Computed values

Within PET-OMat-S (machine-learned potential), Ba2Mg4PbSn3 (P-4m2) is found to have a formation energy of -0.5 eV per atom. Ag2As2AuK3 (P21/m) was studied in vdW-DF2 (remark: doubtful: it includes the strain energy of another functional's geometry), where its formation energy equals -0.5 eV per atom. HfTe6TiV (P3m1) was studied in DFT-LDA (remark: doubtful: it includes the strain energy of another functional's geometry), where its formation energy equals -0.6 eV per atom. Hg2S3Zn (P-3m1) was studied in PET-OMAD-S (machine-learned potential), where its formation energy equals -0.2 eV per atom. Within optB86b-vdW, Ir4P3Sr (P4/mmm) (remark: doubtful: it includes the strain energy of another functional's geometry) is found to have a formation energy of -0.6 eV per atom. Ir3Sc4 (R-3m) was studied in PET-OMat-S (machine-learned potential), where its formation energy equals -0.9 eV per atom. Within r2SCAN meta-GGA, CoRh5 (P4/mmm) (remark: doubtful: it includes the strain energy of another functional's geometry) is found to have a formation energy of 0.0 eV per atom. lead disulfide (Pnma) was studied in DFT-LDA (remark: doubtful: it includes the strain energy of another functional's geometry), where its formation energy equals -0.3 eV per atom. Hf2RuV (P4/mmm) was studied in MACE-MPA-0 (machine-learned potential) (remark: not the ground state), where its formation energy equals -0.3 eV per atom. CoPtTiZn (I-4m2) was studied in DFT-LDA (remark: doubtful: it includes the strain energy of another functional's geometry), where its formation energy equals -0.6 eV per atom. Within DFT (PBEsol), H6ITl (R-3m) is found to have a formation energy of 0.5 eV per atom. Within HSE06 hybrid DFT, MoNb5Pt4 (P4/mmm) (remark: doubtful: it includes the strain energy of another functional's geometry) is found to have a formation energy of -0.5 eV per atom. Within PET-MAD-S 1.6 (machine-learned potential), CNb3Pb (Cmcm) is found to have a formation energy of -0.3 eV per atom. strontium hafnium sulfide (I4/mcm) was studied in DFT (PBEsol), where its formation energy equals -1.8 eV per atom. Within DFT (PBEsol), MnRh5Ga6 (Immm) is found to have a formation energy of -0.6 eV per atom. Within DFT (PBEsol), HfNSnZn (Cmcm) (remark: doubtful: it includes the strain energy of another functional's geometry) is found to have a formation energy of -0.4 eV per atom.